Q: What does r2SCAN+rVV10 give for the (001) surface plane of monoclinic In3 Sc2 Se6 Y1 (C2/m, monoclinic) (a half-occupied layer of In termination above 3 Se)?
A: The outer atoms move out from slab middle (In) is -0.39 Å.

Q: What does r2SCAN+rVV10 give for the (103) surface plane of orthorhombic Bi1 In1 S3 (Pnma, orthorhombic) (BiS termination above S, 3 S, InS and BiIn)?
A: The outer atoms move out from slab middle (S) is 0.35 Å and the outer atoms move out from slab middle (Bi) is -0.03 Å.

Task: estimate the r2SCAN result for the (102) surface plane of tetragonal La1 N4 P1 Zn2 (I-42m, tetragonal) (N termination above N and LaZn2P).
Answer: outer atoms move out from slab middle (N) -0.20 Å

Q: What does r2SCAN give for the (001) surface plane of monoclinic Ge1 Sc5 Se5 (C2/m, monoclinic) (a half-occupied layer of Se termination above ScSe)?
A: The outer atoms move out from slab middle (Se) is 0.01 Å.

Task: estimate the r2SCAN result for the (01-12) surface plane of α-hexaboron monoxide (B termination above 2 B).
Answer: outer atoms move out from slab middle (B) -0.13 Å

Q: What does r2SCAN give for the (001) surface plane of CuAu-ordered copper aluminium disulphide (a half-occupied layer of Cu termination above S)?
A: The outer atoms move out from slab middle (Cu) is -1.01 Å.

Q: What does r2SCAN give for the (100) surface plane of monoclinic Ba2 Cd1 H6 O16 P4 (P2_1/c, monoclinic) (HO (out of HO2) termination above H, a half-occupied layer of O, a half-occupied layer of O, P, O (out of HO2) and H)?
A: The outer atoms move out from slab middle (H) is 0.29 Å and the outer atoms move out from slab middle (O) is -0.13 Å.

Q: What does r2SCAN give for the (100) surface plane of orthorhombic Cd1 S1 Se4 Zn4 (Imm2, orthorhombic) (Cd1 S1 Se4 Zn4 termination above Cd1 S1 Se4 Zn4)?
A: The outer atoms move out from slab middle (Cd) is -0.42 Å, the outer atoms move out from slab middle (Zn) is -0.49 Å, the outer atoms move out from slab middle (Se) is 0.15 Å and the outer atoms move out from slab middle (S) is 0.19 Å.

Q: What does r2SCAN give for the (010) surface plane of orthorhombic Ga1 Ho3 O6 (Cmc2_1, orthorhombic) (2 O termination above O)?
A: The outer atoms move out from slab middle (O) is -0.42 Å.

Q: What does r2SCAN+rVV10 give for the (011) surface plane of triclinic Ca1 F6 Sn2 (P-1, triclinic) (SnF termination above F, F and CaF)?
A: The outer atoms move out from slab middle (Sn) is 0.08 Å and the outer atoms move out from slab middle (F) is -0.09 Å.

Q: What does r2SCAN+U give for the (010) surface plane of triclinic O8 Sc2 V3 (P-1, triclinic) (O termination above O and ScV)?
A: The outer atoms move out from slab middle (O) is 0.08 Å.

Task: estimate the r2SCAN+rVV10 result for the (001) surface plane of monoclinic CCPSe (CuCrP2Se6) (C2, monoclinic) (3 Se termination above P).
Answer: outer atoms move out from slab middle (Se) 0.00 Å